Simulation summary

## La$_{5}$Sn$_{3}$Cl in No. 193
vdW-DF3-opt1 results
DOS within ~0.4 eV of E$_{F}$: 0.819 states/eV per atom

## La$_{2}$AlInSe$_{4}$ in No. 6
PET-OMat-S (machine-learned potential) results
volume per atom: 26.0 Å^3/atom

## MnFe$_{3}$Co in No. 65
r2SCAN results
DOS within ~0.2 eV of E$_{F}$: 0.532 states/eV per atom
electron spin polarization in an energy window around E$_{F}$: -49.78 %
maximum atom-resolved spin moment: 3.542 Bohr magnetons

## Hf$_{2}$CSb (11-20) surface in No. 166, 10.1 Å thin film
PBEsol results
surface energy: 1.91 J/m²

## Sr3CaY2O6 in Cm
PBEsol results
volume per atom: 14.9 Å^3/atom

## L10 MnPd, point defect $\mathrm{Bi_{Mn}}$, 1 out of 16
PBEsol results
DOS within ~0.4 eV of E$_{F}$: 0.496 states/eV per atom
electron spin polarization in an energy window around E$_{F}$: 3.67 %
total spin magnetic moment of the cell: 3.604 Bohr magnetons
maximum atom-resolved spin moment: 3.794 Bohr magnetons

## In$_{5}$Ga$_{2}$As$_{7}$ in No. 8, point defect $\mathrm{Ge_{Ga}}$ (site 1 of 2), 1 out of 6
MACE-MPA-0 (machine-learned potential) results
substitution energy: 1.06 eV

## K$_{2}$PtSb$_{2}$ (1 0 0) surface in No. 63, 6.9 Å thin film
r2SCAN results
surface energy: 0.14 J/m²

## Ta$_{2}$MoCo$_{9}$ (0001) surface in No. 164, 18.6 Å thin film
r2SCAN results
work function φ: 5.08 eV

## delta′-NbN in No. 194, point defect $\mathrm{Ti_{Nb}}$, 1 out of 18
r²SCAN+rVV10 results
substitution energy: -1.03 eV

## CdS (11-20) surface in No. 160, 6.2 Å thin film
r2SCAN results
theoretical energy gap: 2.38 eV
observed: bulk CdS (wurtzite, P63mc): band gap = 2.42 eV (at Γ)

## V4TiNbGa4 in P4/m
HSE06 results
theoretical energy gap: 0.00 eV

## Sn$_{4}$S$_{6}$SeTe in No. 156, point defect $\mathrm{V_{S}}^{0}$ (site 5 of 6), 36-atom simulation cell, with respect to the elemental phases
HSE06+D3(BJ) results
remark: doubtful: it includes the strain energy of another functional's geometry
defect formation energy: 1.91 eV

## NbCoP (0 1 0) surface in No. 62, 3.6 Å thin film
HISS results
theoretical energy gap: 0.00 eV

## SrS3 in Aea2, Lu substituting for Sr, 25% Lu
MS1 results
total spin magnetic moment of the cell: 1 Bohr magnetons
maximum atom-resolved spin moment: 0.175 Bohr magnetons

## BaPdSn3, (100) film, about 10 Å thick, with Au for the outermost Pd
SG4 results
remark: doubtful
DOS within ~0.2 eV of E$_{F}$: 0.349 states/eV per atom

## Ta2W2S7Se in Cm, sheet, 2 layers
r²SCAN+D3(BJ) results
cleaving energy: 0.49 J/m²

## Sr2Cu6As5 in I4/mmm, neutral Cu vacancy (4-fold site), 26-atom cell
r²SCAN+SOC results
DOS within ~0.4 eV of E$_{F}$: 0.261 states/eV per atom

## Ru$_{12}$Al$_{2}$Ga in No. 87
PET-OMat-S (machine-learned potential) results
Hill-averaged shear modulus G$_{H}$: 89.44 GPa
E$_{Hill}$: 239.4 GPa
C$_{11}$: 345.9 GPa
C$_{12}$: 197.5 GPa
C$_{13}$: 197.2 GPa
C$_{33}$: 349.2 GPa

## CdCN$_{2}$ in No. 166, point defect $\mathrm{Tl_{Cd}}$, 1 out of 8
HSE06 results
theoretical widest DOS gap near the Fermi level E$_{F}$: 2.218 eV
theoretical gap between the highest occupied and lowest unoccupied levels: 0.000 eV

## CaCo$_{2}$SiGe in No. 107
SCAN+rVV10 results
DOS within ~0.4 eV of E$_{F}$: 0.419 states/eV per atom

## GaN in P-6m2
r²SCAN+rVV10 results
theoretical energy gap: 1.72 eV
observed: GaN (P63mc): band gap = 3.4 eV (bulk)

## SrCaO4 in C2/m, (010) surface, 9.5 Å film
vdW-DF3-opt1 results
remark: doubtful: it includes the strain energy of another functional's geometry
surface energy: 0.77 J/m²

## In$_{2}$Te, thin film exposing the (110) face, thickness ~12 Å, Ag replacing the outermost In atoms
rMS-RPBEl results
DOS within ~0.2 eV of E$_{F}$: 0.173 states/eV per atom